Simulation summary

Cd₅Hg₂MgTe₈ in Pm, no. 6 by hybrid DFT (HSE06) (remark: doubtful: it includes the strain energy of another functional's geometry) → energy of mixing from HgCd3Te4 and HgMg3Te4 in the R3m structure 0.640 meV/atom
GaGeRu₄Zn₂ in P4/mmm, no. 123, neutral Ru_Ge defect, 32 atoms per supercell, pure elements as reference by hybrid DFT (HSE06) (remark: doubtful: it includes the strain energy of another functional's geometry) → formation energy 2.1 eV
AuI₆Tl(100) slab in C2/m, no. 12, 21.6 Å thick layer by hybrid DFT (HSE06) → electron affinity 4.4 eV
YScIn2N4 in C2/m, Lu substituting for Sc, 1 in 4 by hybrid DFT (HSE06) → calculated widest gap near the Fermi level 2.164 eV, calculated gap between filled and empty levels 2.164 eV
Cu₂FrRbTe₂(010) slab in Cm, no. 8, 8.7 Å thick layer by DFT (PBEsol) → surface energy 0.4 J/m2
Sn3Si5 in P-4m2, neutral Si-on-Sn antisite (site 1 of 2), 32-atom cell, Sn-rich by MACE-MPA-0 (machine-learned potential) → formation energy -0.4 eV
Pt₃S₄Se₄V, Fe_Pt defect (next to 3 S and 3 Se) in a sheet, 1 of 9 replaced by DFT (r2SCAN) → net spin moment of the cell 4.986 μB, largest spin moment on one atom 2.101 μB
Al₂AsGa₂P₃ in P1, no. 1, neutral P_As defect (next to 2 Al and 2 Ga), 32 atoms per supercell, pure elements as reference by LAK (remark: doubtful: it includes the strain energy of another functional's geometry) → formation energy -0.4 eV